DFT results

Task: estimate the r²SCAN result for RbTlCeF6 (P42nm, No. 102).
Answer: mean atomic volume 23 Å³ per atom

Task: estimate the r2SCAN+rVV10 result for Cs4Sc6CCl13 (I41/amd, No. 141).
Answer: mean atomic volume 25 Å³ per atom

Q: What does r²SCAN give for YZnAl (Pnma)?
A: The mean atomic volume is 20 Å³ per atom.

Task: estimate the r²SCAN result for CaPd5Au6 (Cmmm, No. 65).
Answer: mean atomic volume 17 Å³ per atom

Q: What does r²SCAN give for NiAl6Si2 (P-62m, No. 189)?
A: The mean atomic volume is 15 Å³ per atom.

Q: What does r²SCAN give for VRu2Ir (Ama2, No. 40)?
A: The mean atomic volume is 14 Å³ per atom.

Q: What does r²SCAN give for CaRh3 (C2/m, No. 12)?
A: The mean atomic volume is 17 Å³ per atom.

Task: estimate the r²SCAN result for CaVO(AsO4) (P21).
Answer: mean atomic volume 12 Å³ per atom

Task: estimate the r2SCAN+rVV10 result for BaPaZnP3 (P21/m).
Answer: mean atomic volume 26 Å³ per atom

Q: What does r2SCAN+rVV10 give for Sr2CaZn2Ge2 (R-3m, No. 166)?
A: The mean atomic volume is 28 Å³ per atom.

Q: What does r2SCAN+rVV10 give for NiMn2Te2 (Ibam, No. 72)?
A: The mean atomic volume is 20 Å³ per atom.

Q: What does r²SCAN give for Mg3MnAu12 (P4/mmm, No. 123)?
A: The mean atomic volume is 17 Å³ per atom.

Task: estimate the r²SCAN result for Ca4AgAl3 (Pmm2, No. 25).
Answer: mean atomic volume 28 Å³ per atom

Q: What does r²SCAN give for HfPtIn (P-62c)?
A: The mean atomic volume is 19 Å³ per atom.

Q: What does r2SCAN+rVV10 give for C17H13N3O6 (P-1)?
A: The mean atomic volume is 10 Å³ per atom.

Q: What does r²SCAN give for Sr2Pd3Sn (R-3m, No. 166)?
A: The mean atomic volume is 22 Å³ per atom.